Computed values

r²SCAN molecular dynamics gives the recoil ejection of SiF from the surface of Si(100)(2×1) with H–Si–Si–H dimers after replacement of H by F to a coverage of 1.7 × 10¹⁴ atoms/cm² (kick along the outward normal to the group SiF as a whole, which has 3 Si-Si bonds to the surface and whose Si lies 1.51 Å below the highest atom, 1.18 nm² cell at 0 K, one trajectory after a recoil of 8.683 eV) a largest displacement in the slab (as the SiF comes clear) of 1.07 Å.